First-principles data

Task: estimate the r2SCAN+rVV10 result for Al(110) slab, initially bare, with I surface coverage of 13.3 atoms per square nanometre (0.90 nm² cell) (remark: a rebuilt layer, which a real surface needn't reach; from a provisional projection).
Answer: ⟨ICOHP⟩ of I–Al bonds, added I bound to 2 Al -3.56 eV and average I–Al ICOBI of added I atoms coordinated to 2 Al 0.61